{"compound": "m-HfO2", "system": "interstitial tungsten (W_i), spin magnetic moments of 0 and 1 μB in charge states +6 and +5, respectively", "method": "DFT (r2SCAN)", "remark": "an unsure charge correction; the host also self-traps holes; such energies were too low in their lab check", "vertical absorption energy for exciting a valence band electron to the defect at charge +6 [eV]": 1.25}